Calculated properties

We ran HSE06 hybrid DFT on Cu3Au-type Pt₃Cd (on the lattice of Pt3In) and found that its density of states within about 0.2 eV of the Fermi level is 0.733 states/eV per atom and its mean Fermi velocity is 5.343 10⁵ m/s. When CdZn3SeTe3 (Amm2) is calculated with DFT (PBEsol), the lowest optical phonon at the zone centre (negative if imaginary) is 28.00 cm⁻¹, the mean lattice thermal conductivity at 300 K is 4.359 W/(m K) and the mean lattice thermal conductivity at 300 K with a single isotope of each element is 4.460 W/(m K). When ordered Mg₀.₅Hg₀.₅O (R3̄m) (-1.2% uniaxial strain along [0001]) is calculated with r2SCAN meta-GGA, the lattice constant a is 3.207 Å, the lattice constant c is 17.90 Å, the density is 8.025 g/cm³, the mean distance to the nearest neighbour is 2.015 Å, the longest distance from O to its first shell of neighbours is 2.104 Å and the mean transverse strain is 0.345 %. When Sr₂PtAl (R3m) (+2% uniaxial strain along [11-20], other dimensions held) is calculated with r2SCAN meta-GGA, the density of states within about 0.2 eV of the Fermi level is 0.787 states/eV per atom, the mean Fermi velocity is 4.484 10⁵ m/s, the energy relative to the unstrained cell is 2.325 meV/atom and the uniaxial stress, positive in tension is 0.959 GPa.